{"compound": "orthorhombic Hf0.5Zr0.5O2 between TiN(111) electrodes with 5.6 more O per nm²", "system": "added C atom (bonded to 3 Ti at 2.08 to 2.21 Å and 2 Hf at 2.12 to 2.24 Å; 1.4 Å outside the electrode's outer plane that the polarization points towards) at interstitial C (1.4 Å outside the electrode's outer plane that the polarization points towards) in a stack", "method": "r²SCAN", "remark": "one small model of the interface; the oxide has a head-to-head domain wall; includes a wider rearrangement of the stack", "ground-state net Bader charge on the carbon atom [e]": -2.01}
{"compound": "amorphous InGaZnO4 with a low mass density of 5.53 g cm⁻³", "system": "Ga atom (bonded to 4 O; 3.77 Å from the defect) at an O vacancy (charge +2; the missing O was bonded to 1 In, 1 Ga and 1 Zn; nearest metals Ga at 2.0 Å, Zn at 2.1 Å, In at 2.3 Å, Ga at 2.6 Å and Ga at 3.3 Å)", "method": "HSE06 on r2SCAN geometries", "remark": "such values missed their lab check; a learned potential made the glass; includes a lasting rearrangement of the glass", "⁷¹Ga quadrupolar coupling constant C_Q [MHz]": -17.3}